Calculated properties

According to PBEsol on rescaled r2SCAN geometries, I trapped at a vacancy of Ni in NiSi (Pnma) (remark: not checked against measurements; the lowest interstitial has a host atom off its site, which may take a high barrier to reach; the small cell strains the interstitial, raising its energy) has a log10 of the vacancy concentration per host atom required to trap 50% of the I at 100 °C of -30.0, a log10 of the vacancy concentration per host atom required to trap 50% of the I at 400 °C of -16.7 and a log10 of the vacancy concentration per host atom required to trap 50% of the I at 800 °C of -10.6.